Simulation summary

Within r2SCAN+rVV10, a slab model of the monoclinic ZrO$_2$ (110) surface (P21/c, free-standing, 8 cation layers) (39 Å² surface cell with 3 O chemisorbed on each side of the slab in a peroxide configuration) (remark: the same calculation in HSE06 missed its lab check; the k-mesh can miss a band edge) is found to have an ionization energy from the bulk VBM averaged over both surfaces of 7.89 eV. a slab model of the tetragonal HfO$_2$ (101) surface (P42/nmc, free-standing, 6 cation layers) (indexed on a 3.6 × 3.6 × 5.2 Å cell, bare, doped with 2 N for O and 1 O vacancy per 45 Å² cell, dopants in the second cation layer) was studied in one-shot HSE06 on r2SCAN+rVV10 orbitals and geometries (remark: not checked against measurements; the doped film is only metastable; the k-mesh can miss a band edge), where its ionisation energy I for the face near the dopant sites equals 6.61 eV, its far-side ionization potential (IP) equals 7.61 eV, its E$_{EA}$ at the dopant-side face equals 1.66 eV, its electron affinity χ on the far side of the film equals 2.67 eV and its calculated E$_{gap}$ (counting any surface states) equals 4.94 eV. Within r2SCAN+rVV10, a freestanding Hf$_{0.5}$Zr$_{0.5}$O$_2$ membrane with (001) faces and 8 cation layers, derived from the centrosymmetric Pbcn polymorph (orientation given in the axes of a 5.0 × 5.7 × 5.2 Å cell, Hf planes alternating with Zr planes, both faces clean) (remark: not checked against measurements; the k-mesh can miss a band edge) is found to have a VBM depth below the mean vacuum level of the two faces of 6.84 eV, an average electron affinity (EA) of the top and bottom surfaces of 2.74 eV and a calculated E$_{gap}$ (counting any surface states) of 4.11 eV. a free-standing SnO$_2$(110) thin film (rutile, P42/mnm, 8 cation layers) (no adsorbates) was studied in r2SCAN+rVV10 (remark: not checked against measurements; the k-mesh can miss a band edge), where its VBM depth below the mean vacuum level of the two faces equals 7.75 eV, its average electron affinity (EA) of the top and bottom surfaces equals 6.45 eV and its calculated E$_{gap}$ (counting any surface states) equals 1.31 eV. Within r2SCAN+rVV10, free-standing wz-GaN(10$\bar{1}$0) (bulk space group P6_3mc, thickness of 6 cation layers) (2 by 1 cell, each surface having taken up 2 HCl for every 33 Å²) (remark: the same calculation in HSE06 missed its lab check; sensitive to the arrangement of H; the k-mesh can miss a band edge) is found to have an ionization energy from the bulk VBM averaged over both surfaces of 7.65 eV. a free-standing brookite TiO$_2$(001) slab with 6 cation layers (indices for (a, b, c) = (9.2, 5.4, 5.1) Å, 2 HF(ads) per 50 Å² on each side) was studied in one-shot HSE06 on r2SCAN+rVV10 orbitals and geometries (remark: this method missed its lab check; sensitive to the arrangement of H; the k-mesh can miss a band edge), where its ionization energy from the bulk VBM averaged over both surfaces equals 8.69 eV. Within one-shot HSE06 on r2SCAN+rVV10 orbitals and geometries, a free-standing (100) film of 6 cation layers cut from polar orthorhombic (Pca21) HfO2 (polar axis c, 1×2 cell, bare, doped with 2 Al for Hf and 1 O vacancy per 51 Å² cell, dopants in the outermost cation layer) (remark: not checked against measurements; the doped film is only metastable; the k-mesh can miss a band edge) is found to have an ionisation energy I for the face near the dopant sites of 8.81 eV, a far-side ionization potential (IP) of 8.36 eV, an E$_{EA}$ at the dopant-side face of 3.35 eV, an electron affinity χ on the far side of the film of 2.90 eV and a calculated E$_{gap}$ (counting any surface states) of 5.46 eV. Within one-shot HSE06 on r2SCAN+rVV10 orbitals and geometries, a free-standing (11-20) film of 12 cation layers cut from wurtzite (P63mc) AlN (bare) (remark: this method missed its lab check; the k-mesh can miss a band edge) is found to have an ionization energy from the bulk VBM averaged over both surfaces of 6.79 eV. a free-standing rock-salt (Fm-3m) MgO(100) slab with 7 cation layers (3×3 lateral cell, bare surfaces) was studied in r2SCAN+rVV10 (remark: not checked against measurements; the k-mesh can miss a band edge), where its VBM depth below the mean vacuum level of the two faces equals 5.47 eV, its average electron affinity (EA) of the top and bottom surfaces equals 1.21 eV and its calculated E$_{gap}$ (counting any surface states) equals 4.25 eV. Within r2SCAN+rVV10, a free-standing α-Ga$_2$O$_3$(11$\bar{2}$0) thin film (corundum, R$\bar{3}$c, 6 cation layers) (indices for (a, b, c) = (5.0, 5.0, 13.4) Å, 2 HF(ads) per 39 Å² on each side) (remark: the same calculation in HSE06 missed its lab check; sensitive to the arrangement of H; the k-mesh can miss a band edge) is found to have an ionization energy from the bulk VBM averaged over both surfaces of 8.16 eV.